Calculations on the reaction [C6H5N]H* + Al(iBu)3 → [C6H5N]Al(iBu)2* + isobutane (Al(iBu)3 = triisobutylaluminium) at a full inhibitor layer of aniline (bound by aniline → C6H6N* + ½ H2; 5.4 per nm²), less one molecule per cell, on clean (111) facet of Cu (1.48 nm² cell, gas at 10 Pa) with transition-state theory on r2SCAN+rVV10 (remark: not checked against measurements; a lower path may exist; from a constrained structure, not a true saddle; the final products' energy is unknown; with estimated vibrations) yield a log10 of the net rate per site in s⁻¹ at 150 °C, ignoring competing reactions of -30.1, a log10 of the net rate per site in s⁻¹ at 250 °C, ignoring competing reactions of -24.8 and a log10 of the net rate per site in s⁻¹ at 350 °C, ignoring competing reactions of -21.2.